First-principles data

## free-standing (100) slab of nonpolar orthorhombic (Pbcn) Hf0.5Zr0.5O2 with 6 cation layers, indexed on a 4.9 × 5.7 × 5.2 Å cell, Hf and Zr in alternate planes, with 1 × (O replaced by 2 F) on each face per 30 Å² cell
r2SCAN+rVV10 results
remark: not checked against measurements
effective coordination number (ECoN) of cation layer 1, counted from the surface (average of the two surfaces): 5.2
effective coordination number (ECoN) of cation layer 2, counted from the surface (average of the two surfaces): 5.9
effective coordination number (ECoN) of cation layer 3, counted from the surface (average of the two surfaces): 5.8

## isolated slab with 10 metal-atom layers built from bulk ferroelectric Pca21 HfO2 in the (111) orientation, polar axis c, with 4 H2O taken up on each face and 1 × (H⁺ taken off on the positive face and H⁺ added on the negative face) per 45 Å² cell
r2SCAN+rVV10 results
remark: not checked against measurements
effective coordination number (ECoN) of cation layer 1 from the positive polar face: 6.8
effective coordination number (ECoN) of cation layer 2 from the positive polar face: 6.8
effective coordination number (ECoN) of cation layer 3 from the positive polar face: 6.8
effective coordination number (ECoN) of cation layer 4 from the positive polar face: 6.8
effective coordination number (ECoN) of cation layer 5 from the positive polar face: 6.8
effective coordination number (ECoN) of cation layer 6 from the positive polar face: 6.8

## a free-standing (011) film of 8 cation layers cut from polar orthorhombic (Pca21) ZrO2, polar axis c, at -1.5% biaxial strain, bare
r2SCAN+rVV10 results
remark: not checked against measurements; it may have no barrier to the lower form; only metastable
effective coordination number (ECoN) of cation layer 1 from the positive polar face: 4.6
effective coordination number (ECoN) of cation layer 2 from the positive polar face: 6.3
effective coordination number (ECoN) of cation layer 3 from the positive polar face: 6.6
effective coordination number (ECoN) of cation layer 4 from the positive polar face: 6.6
effective coordination number (ECoN) of cation layer 5 from the positive polar face: 6.4
effective coordination number (ECoN) of cation layer 6 from the positive polar face: 6.6